Relaxed structures from a DFT study of TiF4 adsorbed on Al-terminated Al3Ti(110) precovered with 17.1 H per nm²

They can include metastable forms and reference structures, such as a clean host or a free molecule. Learned potentials proposed many of the starting structures, and made any amorphous part.

A slab (Al66F4H24Ti19), relaxed in rev-vdW-DF2 with the first 48 atoms held:
113
Lattice="10.842 0 0 -2.7105 12.9145 0 0 0 27.5" pbc="T T F"
Al 1.355 2.152 6
Al 4.066 2.152 6
Al 6.776 2.152 6
Al 9.487 2.152 6
Al -1.355 6.457 6
Al 1.355 6.457 6
Al 4.066 6.457 6
Al 6.776 6.457 6
Al -1.355 10.762 6
Al 1.355 10.762 6
Al 4.066 10.762 6
Al 6.776 10.762 6
Al 0 0 7.355
Ti 2.711 0 7.355
Al 5.421 0 7.355
Ti 8.132 0 7.355
Ti 0 4.305 7.355
Al 2.71 4.305 7.355
Ti 5.421 4.305 7.355
Al 8.132 4.305 7.355
Al 0 8.61 7.355
Ti 2.711 8.61 7.355
Al 5.421 8.61 7.355
Ti 8.131 8.61 7.355
Al 1.355 2.152 8.71
Al 4.066 2.152 8.71
Al 6.776 2.152 8.71
Al 9.487 2.152 8.71
Al -1.355 6.457 8.71
Al 1.355 6.457 8.71
Al 4.066 6.457 8.71
Al 6.776 6.457 8.71
Al -1.355 10.762 8.71
Al 1.355 10.762 8.71
Al 4.066 10.762 8.71
Al 6.776 10.762 8.71
Ti 0 0 10.066
Al 2.711 0 10.066
Ti 5.421 0 10.066
Al 8.132 0 10.066
Al 0 4.305 10.066
Ti 2.71 4.305 10.066
Al 5.421 4.305 10.066
Ti 8.132 4.305 10.066
Ti 0 8.61 10.066
Al 2.711 8.61 10.066
Ti 5.421 8.61 10.066
Al 8.131 8.61 10.066
Al 1.314 2.135 11.416
Al 4.035 2.159 11.396
Al 9.425 2.179 11.407
Al 6.761 6.438 11.416
Al 4.053 6.468 11.412
Al 9.478 6.474 11.422
Al 4.059 10.756 11.419
Al 6.731 2.146 11.461
Al 1.35 6.436 11.453
Al -1.37 10.74 11.457
Al 1.343 10.767 11.454
Al 6.774 10.781 11.462
Al 5.374 0.088 12.696
Al 8.107 4.253 12.674
Al -0.036 8.602 12.689
Al 5.345 8.649 12.665
Al 10.801 0.165 12.802
Al 2.685 4.093 12.762
Ti -0.021 4.344 12.832
Ti 5.398 4.306 12.802
Ti 2.666 8.598 12.769
Ti 8.049 8.585 12.812
Ti 2.685 0.011 12.922
Ti 5.392 12.906 12.852
H 3.987 4.977 13.851
H 6.63 8.037 13.917
H -1.457 12.213 13.928
H 3.896 12.285 13.857
H 9.393 4.872 13.959
Al 4.172 2.102 14.136
Al 9.427 2.193 14.085
Al 1.206 2.28 14.203
Al 6.787 2.44 14.25
Al 6.609 6.211 14.221
Al 1.201 6.554 14.183
Al 9.291 6.715 14.231
Al 3.877 6.756 14.238
Al 1.183 10.606 14.193
Al 6.601 10.735 14.168
H 7.903 0.967 14.341
Al -1.601 10.399 14.288
Al 3.838 10.411 14.255
H 2.631 1.087 14.423
H 0.738 4.869 14.425
H 0.707 12.241 14.454
H 5.971 12.305 14.469
H 5.749 3.982 14.563
H 2.954 8.631 14.57
H 8.562 8.656 14.579
H 5.625 1.599 15.188
H 8.214 2.863 15.238
H 2.579 6.149 15.29
H 7.947 6.092 15.336
H 5.246 6.841 15.313
H -0.201 6.947 15.309
H -0.226 10.219 15.328
H 5.243 10.209 15.282
H 2.552 11.01 15.322
H 7.937 11.062 15.317
H 3.689 2.802 15.633
F 1.445 2.439 16.01
Ti 2.906 3.073 17.244
F 4.542 3.651 17.624
F 1.949 4.513 17.618
F 2.711 1.697 18.328

A slab (Al66F4H24Ti19), relaxed in rev-vdW-DF2 with the first 48 atoms held:
113
Lattice="10.842 0 0 -2.7105 12.9145 0 0 0 27.5" pbc="T T F"
Al 1.355 2.152 6
Al 4.066 2.152 6
Al 6.776 2.152 6
Al 9.487 2.152 6
Al -1.355 6.457 6
Al 1.355 6.457 6
Al 4.066 6.457 6
Al 6.776 6.457 6
Al -1.355 10.762 6
Al 1.355 10.762 6
Al 4.066 10.762 6
Al 6.776 10.762 6
Al 0 0 7.355
Ti 2.711 0 7.355
Al 5.421 0 7.355
Ti 8.132 0 7.355
Ti 0 4.305 7.355
Al 2.71 4.305 7.355
Ti 5.421 4.305 7.355
Al 8.132 4.305 7.355
Al 0 8.61 7.355
Ti 2.711 8.61 7.355
Al 5.421 8.61 7.355
Ti 8.131 8.61 7.355
Al 1.355 2.152 8.71
Al 4.066 2.152 8.71
Al 6.776 2.152 8.71
Al 9.487 2.152 8.71
Al -1.355 6.457 8.71
Al 1.355 6.457 8.71
Al 4.066 6.457 8.71
Al 6.776 6.457 8.71
Al -1.355 10.762 8.71
Al 1.355 10.762 8.71
Al 4.066 10.762 8.71
Al 6.776 10.762 8.71
Ti 0 0 10.066
Al 2.711 0 10.066
Ti 5.421 0 10.066
Al 8.132 0 10.066
Al 0 4.305 10.066
Ti 2.71 4.305 10.066
Al 5.421 4.305 10.066
Ti 8.132 4.305 10.066
Ti 0 8.61 10.066
Al 2.711 8.61 10.066
Ti 5.421 8.61 10.066
Al 8.131 8.61 10.066
Al 4.11 6.432 11.349
Al 1.334 6.454 11.297
Al 4.021 2.119 11.412
Al 6.804 2.171 11.363
Al 6.763 6.442 11.414
Al 9.395 6.479 11.416
Al 6.724 10.745 11.436
Al 4.03 10.788 11.439
Al 1.354 2.174 11.468
Al 9.494 2.17 11.455
Al 1.321 10.74 11.469
Al -1.405 10.761 11.495
H 0.045 6.122 12.559
H 2.58 6.808 12.6
Al 5.315 8.632 12.649
Al 8.108 4.29 12.7
Al 2.645 12.838 12.711
Al 8.073 12.881 12.692
Ti 5.38 4.311 12.771
Ti 2.707 8.572 12.845
Ti 8.037 8.555 12.82
Ti 8.085 0.064 12.855
Al 2.691 4.298 12.888
Ti -0.043 4.378 12.877
Al -0.025 8.632 12.907
Ti -0.027 12.876 12.917
H 5.323 2.534 13.019
H 6.604 0.803 13.796
H 6.51 8.197 13.816
H 1.175 0.429 13.951
Al 4.142 6.418 14.054
Al 6.761 10.854 14.133
Al 3.78 2.023 14.23
Al 9.293 2.306 14.198
Al 6.702 6.199 14.239
Al 4.112 10.751 14.15
Al 1.132 2.386 14.292
Al 1.326 6.377 14.252
H 8.155 7.508 14.267
H 2.775 9.537 14.327
Al -1.397 10.654 14.312
Al 1.358 10.863 14.315
H 8.704 0.722 14.416
Al 6.544 2.625 14.404
Al 9.41 6.266 14.414
H 7.943 9.441 14.369
H 5.313 12.129 14.427
H 2.99 7.665 14.467
H 3.243 0.309 14.631
H 0.061 3.892 14.608
H 5.648 4.267 14.583
H 5.49 10.086 15.098
H 2.975 11.544 15.12
H 7.981 11.514 15.115
H -0.225 1.736 15.233
H 5.169 1.93 15.328
H 7.818 5.627 15.35
H 5.367 6.819 15.282
H 2.384 2.53 15.448
H 7.904 2.723 15.449
Ti 0.117 8.511 15.542
F 1.374 6.995 16.004
F -1.254 9.875 16.002
F 1.288 10.054 16.005
F -1.195 7.072 16.056

A slab (Al66F4H24Ti19), relaxed in rev-vdW-DF2 with the first 48 atoms held:
113
Lattice="10.842 0 0 -2.7105 12.9145 0 0 0 27.5" pbc="T T F"
Al 1.355 2.152 6
Al 4.066 2.152 6
Al 6.776 2.152 6
Al 9.487 2.152 6
Al -1.355 6.457 6
Al 1.355 6.457 6
Al 4.066 6.457 6
Al 6.776 6.457 6
Al -1.355 10.762 6
Al 1.355 10.762 6
Al 4.066 10.762 6
Al 6.776 10.762 6
Al 0 0 7.355
Ti 2.711 0 7.355
Al 5.421 0 7.355
Ti 8.132 0 7.355
Ti 0 4.305 7.355
Al 2.71 4.305 7.355
Ti 5.421 4.305 7.355
Al 8.132 4.305 7.355
Al 0 8.61 7.355
Ti 2.711 8.61 7.355
Al 5.421 8.61 7.355
Ti 8.131 8.61 7.355
Al 1.355 2.152 8.71
Al 4.066 2.152 8.71
Al 6.776 2.152 8.71
Al 9.487 2.152 8.71
Al -1.355 6.457 8.71
Al 1.355 6.457 8.71
Al 4.066 6.457 8.71
Al 6.776 6.457 8.71
Al -1.355 10.762 8.71
Al 1.355 10.762 8.71
Al 4.066 10.762 8.71
Al 6.776 10.762 8.71
Ti 0 0 10.066
Al 2.711 0 10.066
Ti 5.421 0 10.066
Al 8.132 0 10.066
Al 0 4.305 10.066
Ti 2.71 4.305 10.066
Al 5.421 4.305 10.066
Ti 8.132 4.305 10.066
Ti 0 8.61 10.066
Al 2.711 8.61 10.066
Ti 5.421 8.61 10.066
Al 8.131 8.61 10.066
Al 1.338 6.453 11.295
Al 4.017 2.117 11.41
Al 6.801 2.169 11.355
Al 9.492 2.19 11.413
Al 4.108 6.428 11.352
Al 6.763 6.436 11.419
Al 9.395 6.477 11.418
Al 6.731 10.742 11.438
Al 4.041 10.789 11.43
Al 1.349 2.182 11.483
Al -1.392 10.742 11.478
Al 1.33 10.744 11.469
H 0.056 6.123 12.563
H 2.564 6.811 12.619
Al 5.304 8.617 12.646
Al 8.107 4.284 12.705
Al 8.11 12.832 12.68
Al 2.655 12.855 12.718
Ti 8.107 0.041 12.799
Ti 5.392 4.292 12.776
Ti 8.033 8.544 12.822
Ti 2.703 8.578 12.842
Al 2.698 4.28 12.909
Ti -0.041 4.378 12.879
Al -0.025 8.63 12.901
Ti -0.027 12.873 12.922
H 5.312 2.513 13.034
H 6.698 0.815 13.825
H 6.499 8.207 13.816
H 1.163 0.538 13.927
H 9.486 0.535 13.889
Al 4.128 6.415 14.059
Al 4.106 10.816 14.148
Al 6.738 10.805 14.136
Al 3.765 2.023 14.233
Al 9.243 2.324 14.201
Al 6.692 6.186 14.243
Al 1.335 6.381 14.25
H 8.129 7.516 14.28
H 2.784 9.579 14.303
Al -1.402 10.656 14.281
Al 1.353 10.873 14.313
Al 1.099 2.461 14.362
Al 6.547 2.581 14.406
Al 9.405 6.283 14.393
H 7.941 9.433 14.372
H 5.35 12.2 14.443
H 3.014 7.703 14.473
H 3.237 0.297 14.64
H 0.104 4.007 14.644
H 5.673 4.258 14.586
H 5.451 10.097 15.097
H 7.935 11.534 15.075
H 2.972 11.57 15.143
H -0.324 1.812 15.288
H 5.149 1.92 15.335
H 7.821 5.625 15.345
H 5.363 6.811 15.281
H 2.306 2.49 15.533
H 7.89 2.629 15.491
Ti 0.107 8.517 15.531
F 1.363 7 15.999
F -1.204 7.08 16.043
F -1.262 9.902 15.976
F 1.283 10.057 15.996

A slab (Al66F4H24Ti19), relaxed in rev-vdW-DF2 with the first 48 atoms held:
113
Lattice="10.842 0 0 -2.7105 12.9145 0 0 0 27.5" pbc="T T F"
Al 1.355 2.152 6
Al 4.066 2.152 6
Al 6.776 2.152 6
Al 9.487 2.152 6
Al -1.355 6.457 6
Al 1.355 6.457 6
Al 4.066 6.457 6
Al 6.776 6.457 6
Al -1.355 10.762 6
Al 1.355 10.762 6
Al 4.066 10.762 6
Al 6.776 10.762 6
Al 0 0 7.355
Ti 2.711 0 7.355
Al 5.421 0 7.355
Ti 8.132 0 7.355
Ti 0 4.305 7.355
Al 2.71 4.305 7.355
Ti 5.421 4.305 7.355
Al 8.132 4.305 7.355
Al 0 8.61 7.355
Ti 2.711 8.61 7.355
Al 5.421 8.61 7.355
Ti 8.131 8.61 7.355
Al 1.355 2.152 8.71
Al 4.066 2.152 8.71
Al 6.776 2.152 8.71
Al 9.487 2.152 8.71
Al -1.355 6.457 8.71
Al 1.355 6.457 8.71
Al 4.066 6.457 8.71
Al 6.776 6.457 8.71
Al -1.355 10.762 8.71
Al 1.355 10.762 8.71
Al 4.066 10.762 8.71
Al 6.776 10.762 8.71
Ti 0 0 10.066
Al 2.711 0 10.066
Ti 5.421 0 10.066
Al 8.132 0 10.066
Al 0 4.305 10.066
Ti 2.71 4.305 10.066
Al 5.421 4.305 10.066
Ti 8.132 4.305 10.066
Ti 0 8.61 10.066
Al 2.711 8.61 10.066
Ti 5.421 8.61 10.066
Al 8.131 8.61 10.066
Al 1.314 2.13 11.42
Al 4.039 2.141 11.407
Al 6.731 2.141 11.444
Al 9.433 2.174 11.409
Al 6.766 6.436 11.416
Al 4.052 6.473 11.408
Al 9.479 6.464 11.416
Al -1.38 10.761 11.445
Al 4.04 10.783 11.448
Al 1.36 6.41 11.467
Al 1.335 10.784 11.464
Al 6.771 10.773 11.465
Al 5.407 0.052 12.738
Al 2.686 4.109 12.738
Al 8.094 4.225 12.673
Al -0.049 8.66 12.668
Al 5.359 8.679 12.68
Ti 8.091 0.009 12.802
Al 10.764 0.123 12.831
Ti 5.399 4.305 12.796
Ti 2.661 8.615 12.82
Ti 8.086 8.574 12.804
Ti 2.664 0.035 12.924
Ti -0.021 4.329 12.854
H 9.361 4.848 13.928
H 3.999 4.954 13.862
H 6.632 8.047 13.886
H -1.466 12.227 13.937
H 1.285 8.105 13.988
Al 4.157 2.116 14.143
Al 9.387 2.138 14.095
Al 1.174 2.291 14.203
Al 6.76 2.358 14.22
Al 6.641 6.207 14.218
Al 1.208 6.289 14.233
Al 3.922 6.724 14.225
Al 9.318 6.699 14.206
Al 3.91 10.662 14.177
Al 1.218 10.777 14.185
Al 6.62 10.855 14.163
H 7.909 0.909 14.343
Al -1.573 10.396 14.27
H 2.6 1.13 14.404
H 5.209 12.085 14.391
H 5.748 3.932 14.541
H 3.137 8.954 14.541
H 0.585 12.336 14.523
H 0.571 4.634 14.56
H 8.531 8.706 14.584
H 5.358 10.083 15.142
H 5.558 1.622 15.224
H 8.178 2.823 15.228
H 2.59 6.09 15.302
H 7.981 6.074 15.329
H 5.278 6.824 15.32
H -0.168 6.891 15.287
H -0.159 10.219 15.281
H 7.936 11.11 15.303
H 2.61 11.223 15.253
H 3.618 2.889 15.587
F 1.405 2.425 16.011
Ti 2.868 3.101 17.226
F 4.479 3.76 17.576
F 1.845 4.483 17.649
F 2.769 1.692 18.281

A slab (Al66F4H24Ti19), relaxed in rev-vdW-DF2 with the first 48 atoms held:
113
Lattice="10.842 0 0 -2.7105 12.9145 0 0 0 27.5" pbc="T T F"
Al 1.355 2.152 6
Al 4.066 2.152 6
Al 6.776 2.152 6
Al 9.487 2.152 6
Al -1.355 6.457 6
Al 1.355 6.457 6
Al 4.066 6.457 6
Al 6.776 6.457 6
Al -1.355 10.762 6
Al 1.355 10.762 6
Al 4.066 10.762 6
Al 6.776 10.762 6
Al 0 0 7.355
Ti 2.711 0 7.355
Al 5.421 0 7.355
Ti 8.132 0 7.355
Ti 0 4.305 7.355
Al 2.71 4.305 7.355
Ti 5.421 4.305 7.355
Al 8.132 4.305 7.355
Al 0 8.61 7.355
Ti 2.711 8.61 7.355
Al 5.421 8.61 7.355
Ti 8.131 8.61 7.355
Al 1.355 2.152 8.71
Al 4.066 2.152 8.71
Al 6.776 2.152 8.71
Al 9.487 2.152 8.71
Al -1.355 6.457 8.71
Al 1.355 6.457 8.71
Al 4.066 6.457 8.71
Al 6.776 6.457 8.71
Al -1.355 10.762 8.71
Al 1.355 10.762 8.71
Al 4.066 10.762 8.71
Al 6.776 10.762 8.71
Ti 0 0 10.066
Al 2.711 0 10.066
Ti 5.421 0 10.066
Al 8.132 0 10.066
Al 0 4.305 10.066
Ti 2.71 4.305 10.066
Al 5.421 4.305 10.066
Ti 8.132 4.305 10.066
Ti 0 8.61 10.066
Al 2.711 8.61 10.066
Ti 5.421 8.61 10.066
Al 8.131 8.61 10.066
Al 1.313 2.138 11.413
Al 6.734 2.139 11.411
Al 4.032 2.168 11.4
Al 9.432 2.178 11.407
Al 4.059 6.487 11.426
Al 9.474 6.47 11.428
Al -1.421 10.72 11.403
Al 1.391 10.743 11.406
Al 4.072 10.776 11.394
Al 1.355 6.434 11.469
Al 6.763 6.427 11.457
Al 6.753 10.787 11.488
Al 5.386 0.13 12.703
Al 8.093 4.221 12.7
Al -0.042 8.579 12.701
Al 5.353 8.679 12.692
H -0.023 11.148 12.673
Al -0.024 0.138 12.8
Al 2.667 4.107 12.77
Ti -0.042 4.328 12.833
Ti 5.387 4.311 12.806
Ti 2.648 8.649 12.77
Ti 8.07 8.612 12.806
Ti 5.382 12.898 12.78
Ti 2.711 0.012 12.932
H 3.947 5.07 13.744
H 9.358 4.883 13.94
H 6.626 8.009 13.873
H 3.909 12.41 13.887
H -1.414 12.198 13.976
Al 9.419 2.095 14.083
Al 6.833 2.24 14.141
Al 4.206 2.191 14.185
Al 1.179 2.279 14.212
Al 1.127 6.481 14.168
Al 9.231 6.721 14.221
Al 3.788 6.851 14.25
Al 3.911 10.536 14.188
Al 6.582 10.952 14.194
Al 6.521 6.159 14.264
Al -1.646 10.394 14.332
Al 1.274 10.522 14.286
H 2.676 1.148 14.401
H 0.896 12.206 14.389
H 0.655 4.792 14.464
H 5.882 12.655 14.522
H 5.815 4.46 14.584
H 2.862 8.531 14.576
H 8.533 8.64 14.597
H 5.641 1.612 15.212
H 8.193 2.577 15.277
H 2.513 6.138 15.251
H 7.886 6.111 15.334
H -0.254 6.914 15.301
H 5.173 6.853 15.3
H -0.222 10.255 15.339
H 5.292 10.31 15.268
H 2.66 11.01 15.373
H 7.902 11.134 15.36
H 3.712 2.777 15.73
F 1.438 2.413 16.015
Ti 2.837 3.147 17.27
F 1.841 4.596 17.49
F 4.436 3.782 17.701
F 2.597 1.846 18.434

A slab (Al66F4H24Ti19), relaxed in rev-vdW-DF2 with the first 48 atoms held:
113
Lattice="10.842 0 0 -2.7105 12.9145 0 0 0 27.5" pbc="T T F"
Al 1.355 2.152 6
Al 4.066 2.152 6
Al 6.776 2.152 6
Al 9.487 2.152 6
Al -1.355 6.457 6
Al 1.355 6.457 6
Al 4.066 6.457 6
Al 6.776 6.457 6
Al -1.355 10.762 6
Al 1.355 10.762 6
Al 4.066 10.762 6
Al 6.776 10.762 6
Al 0 0 7.355
Ti 2.711 0 7.355
Al 5.421 0 7.355
Ti 8.132 0 7.355
Ti 0 4.305 7.355
Al 2.71 4.305 7.355
Ti 5.421 4.305 7.355
Al 8.132 4.305 7.355
Al 0 8.61 7.355
Ti 2.711 8.61 7.355
Al 5.421 8.61 7.355
Ti 8.131 8.61 7.355
Al 1.355 2.152 8.71
Al 4.066 2.152 8.71
Al 6.776 2.152 8.71
Al 9.487 2.152 8.71
Al -1.355 6.457 8.71
Al 1.355 6.457 8.71
Al 4.066 6.457 8.71
Al 6.776 6.457 8.71
Al -1.355 10.762 8.71
Al 1.355 10.762 8.71
Al 4.066 10.762 8.71
Al 6.776 10.762 8.71
Ti 0 0 10.066
Al 2.711 0 10.066
Ti 5.421 0 10.066
Al 8.132 0 10.066
Al 0 4.305 10.066
Ti 2.71 4.305 10.066
Al 5.421 4.305 10.066
Ti 8.132 4.305 10.066
Ti 0 8.61 10.066
Al 2.711 8.61 10.066
Ti 5.421 8.61 10.066
Al 8.131 8.61 10.066
Al 1.365 2.151 11.406
Al 4.058 2.161 11.419
Al 9.465 2.169 11.404
Al 6.769 6.436 11.41
Al 1.338 6.476 11.415
Al 4.058 6.484 11.401
Al -1.366 10.728 11.446
Al 1.343 10.739 11.404
Al 4.06 10.763 11.439
Al 6.746 2.158 11.454
Al 9.464 6.436 11.458
Al 6.777 10.793 11.472
Al 5.384 0.123 12.716
Al 2.68 4.201 12.676
Al -0.008 8.604 12.675
Al 5.399 8.658 12.673
Al -0.023 0.161 12.798
Al 8.109 4.151 12.785
Ti 5.357 4.333 12.785
Ti 0.013 4.362 12.837
Ti 2.717 8.606 12.762
Ti 8.106 8.582 12.831
Ti -0.021 12.896 12.801
Ti 8.094 0.032 12.952
H 3.969 4.96 13.868
H 3.906 12.261 13.919
H 1.409 4.843 14.007
H 6.718 8.063 13.966
H -1.281 12.171 13.966
H 1.307 12.3 13.969
Al 1.365 2.206 14.088
Al 3.968 2.181 14.114
Al 9.601 2.255 14.137
Al 6.621 2.344 14.242
Al 6.75 6.242 14.197
Al -1.354 6.575 14.211
Al 1.383 6.699 14.2
Al 4.026 6.738 14.23
Al 1.267 10.514 14.186
Al 6.666 10.725 14.195
Al -1.508 10.429 14.275
Al 3.9 10.399 14.285
H 2.667 0.802 14.409
H -0.847 4.89 14.393
H 8.001 1.063 14.493
H 5.346 3.68 14.48
H 6.035 12.283 14.502
H 2.874 8.679 14.562
H 8.606 8.762 14.591
H 5.177 1.478 15.04
H 2.68 2.822 15.159
H 8.105 6.083 15.308
H 2.71 6.209 15.328
H 5.388 6.858 15.321
H 0.031 6.982 15.306
H 5.305 10.193 15.308
H -0.101 10.301 15.338
H 2.564 10.979 15.329
H 8.028 11.092 15.283
F 9.39 2.311 15.947
H 7.038 2.538 15.868
F 6.517 0.201 16.763
Ti 7.987 1.195 16.849
F 6.512 12.83 17.012
F 7.875 2.092 18.358

A slab (Al66F4H24Ti19), relaxed in rev-vdW-DF2 with the first 48 atoms held:
113
Lattice="10.842 0 0 -2.7105 12.9145 0 0 0 27.5" pbc="T T F"
Al 1.355 2.152 6
Al 4.066 2.152 6
Al 6.776 2.152 6
Al 9.487 2.152 6
Al -1.355 6.457 6
Al 1.355 6.457 6
Al 4.066 6.457 6
Al 6.776 6.457 6
Al -1.355 10.762 6
Al 1.355 10.762 6
Al 4.066 10.762 6
Al 6.776 10.762 6
Al 0 0 7.355
Ti 2.71 0 7.355
Al 5.421 0 7.355
Ti 8.132 0 7.355
Ti 0 4.305 7.355
Al 2.71 4.305 7.355
Ti 5.421 4.305 7.355
Al 8.132 4.305 7.355
Al 0 8.61 7.355
Ti 2.71 8.61 7.355
Al 5.421 8.61 7.355
Ti 8.132 8.61 7.355
Al 1.355 2.152 8.71
Al 4.066 2.152 8.71
Al 6.776 2.152 8.71
Al 9.487 2.152 8.71
Al -1.355 6.457 8.71
Al 1.355 6.457 8.71
Al 4.066 6.457 8.71
Al 6.776 6.457 8.71
Al -1.355 10.762 8.71
Al 1.355 10.762 8.71
Al 4.066 10.762 8.71
Al 6.776 10.762 8.71
Ti 0 0 10.066
Al 2.71 0 10.066
Ti 5.421 0 10.066
Al 8.132 0 10.066
Al 0 4.305 10.066
Ti 2.71 4.305 10.066
Al 5.421 4.305 10.066
Ti 8.132 4.305 10.066
Ti 0 8.61 10.066
Al 2.71 8.61 10.066
Ti 5.421 8.61 10.066
Al 8.132 8.61 10.066
Al 1.318 2.141 11.418
Al 4.028 2.18 11.422
Al 6.762 6.438 11.411
Al 4.057 6.475 11.404
Al 9.474 6.466 11.428
Al -1.377 10.727 11.448
Al 4.051 10.756 11.427
Al 6.729 2.147 11.471
Al 9.427 2.184 11.464
Al 1.341 6.442 11.45
Al 1.336 10.753 11.452
Al 6.763 10.781 11.469
Al 5.342 0.079 12.708
Al 2.675 4.201 12.68
Al 8.102 4.26 12.692
Al -0.044 8.59 12.692
Al 5.34 8.646 12.668
Al 10.774 0.146 12.775
Ti 5.385 4.328 12.781
Ti 2.659 8.588 12.769
Ti 8.045 8.571 12.811
Ti -0.018 4.324 12.877
Ti -0.055 12.889 12.887
Ti 5.365 12.912 12.899
H 3.93 4.899 13.851
H 6.624 8.027 13.915
H -1.481 12.163 13.866
H 3.865 12.256 13.872
H 9.39 4.867 13.99
Al 4.039 2.093 14.146
Al 1.353 2.298 14.123
Al 6.685 2.461 14.234
Al 6.599 6.207 14.212
Al 1.207 6.55 14.192
Al 3.887 6.719 14.221
Al 9.29 6.706 14.243
Al 1.174 10.586 14.193
Al 6.587 10.74 14.164
Al 9.463 2.114 14.265
Al -1.611 10.379 14.286
Al 3.823 10.387 14.269
H 2.475 0.855 14.448
H 7.814 1.013 14.363
H 0.786 4.855 14.445
H 0.691 12.224 14.416
H 5.729 4.041 14.546
H 5.938 12.304 14.532
H 2.942 8.643 14.567
H 8.54 8.651 14.583
H 5.397 1.705 15.227
H 2.821 2.833 15.171
H 8.036 2.985 15.176
H 7.928 6.085 15.343
H 2.58 6.155 15.307
H 5.237 6.845 15.318
H -0.208 6.948 15.325
H -0.236 10.211 15.332
H 5.233 10.19 15.286
H 2.521 10.991 15.326
H 7.939 11.067 15.291
F 9.688 1.413 16.095
F 6.998 0.165 16.983
Ti 8.7 0.451 17.399
F 6.81 11.818 17.675
F 8.77 1.472 18.842

A slab (Al66F4H24Ti19), relaxed in rev-vdW-DF2 with the first 48 atoms held:
113
Lattice="10.842 0 0 -2.7105 12.9145 0 0 0 27.5" pbc="T T F"
Al 1.355 2.152 6
Al 4.066 2.152 6
Al 6.776 2.152 6
Al 9.487 2.152 6
Al -1.355 6.457 6
Al 1.355 6.457 6
Al 4.066 6.457 6
Al 6.776 6.457 6
Al -1.355 10.762 6
Al 1.355 10.762 6
Al 4.066 10.762 6
Al 6.776 10.762 6
Al 0 0 7.355
Ti 2.711 0 7.355
Al 5.421 0 7.355
Ti 8.132 0 7.355
Ti 0 4.305 7.355
Al 2.71 4.305 7.355
Ti 5.421 4.305 7.355
Al 8.132 4.305 7.355
Al 0 8.61 7.355
Ti 2.711 8.61 7.355
Al 5.421 8.61 7.355
Ti 8.131 8.61 7.355
Al 1.355 2.152 8.71
Al 4.066 2.152 8.71
Al 6.776 2.152 8.71
Al 9.487 2.152 8.71
Al -1.355 6.457 8.71
Al 1.355 6.457 8.71
Al 4.066 6.457 8.71
Al 6.776 6.457 8.71
Al -1.355 10.762 8.71
Al 1.355 10.762 8.71
Al 4.066 10.762 8.71
Al 6.776 10.762 8.71
Ti 0 0 10.066
Al 2.711 0 10.066
Ti 5.421 0 10.066
Al 8.132 0 10.066
Al 0 4.305 10.066
Ti 2.71 4.305 10.066
Al 5.421 4.305 10.066
Ti 8.132 4.305 10.066
Ti 0 8.61 10.066
Al 2.711 8.61 10.066
Ti 5.421 8.61 10.066
Al 8.131 8.61 10.066
Al 1.32 2.139 11.437
Al 4.03 2.176 11.423
Al 9.429 2.187 11.435
Al 1.345 6.442 11.447
Al 6.767 6.431 11.418
Al 4.061 6.471 11.407
Al 9.477 6.467 11.423
Al -1.376 10.729 11.448
Al 4.052 10.756 11.424
Al 6.727 2.147 11.465
Al 1.337 10.757 11.453
Al 6.765 10.783 11.473
Al 5.337 0.072 12.707
Al 2.694 4.187 12.691
Al 8.122 4.251 12.691
Al -0.049 8.6 12.69
Al 5.342 8.649 12.675
Al 10.77 0.137 12.773
Ti 0.005 4.35 12.848
Ti 5.409 4.309 12.797
Ti 2.656 8.585 12.774
Ti 8.043 8.57 12.814
Ti 8.072 0.001 12.896
Ti -0.061 12.89 12.898
H 3.869 12.223 13.847
H 3.951 4.884 13.871
H 6.624 8.008 13.907
H -1.508 12.168 13.863
H 9.424 4.875 13.984
Al 9.489 2.182 14.141
Al 4.066 2.092 14.16
Al 1.35 2.289 14.163
Al 6.746 2.414 14.243
Al 6.612 6.189 14.234
Al 1.228 6.6 14.2
Al 3.904 6.708 14.223
Al 9.297 6.712 14.243
Al 1.167 10.59 14.187
Al 6.578 10.747 14.175
Al -1.624 10.379 14.291
Al 3.816 10.375 14.275
H 7.769 0.936 14.399
H 0.848 4.904 14.391
H 0.65 12.213 14.436
H 2.456 0.852 14.462
H 5.933 12.311 14.514
H 5.768 3.998 14.554
H 2.928 8.64 14.572
H 8.536 8.655 14.587
H 2.849 2.822 15.197
H 8.216 2.857 15.225
H 5.451 1.7 15.266
H 2.6 6.164 15.315
H 5.253 6.849 15.318
H -0.202 6.948 15.329
H -0.25 10.203 15.332
H 5.221 10.2 15.298
H 2.516 10.991 15.326
H 7.919 11.053 15.32
H 7.95 6.079 15.353
F 5.876 4.276 17.451
F 4.011 2.288 18.383
F 6.854 1.848 18.637
Ti 5.569 3.058 18.7
F 5.55 3.82 20.292
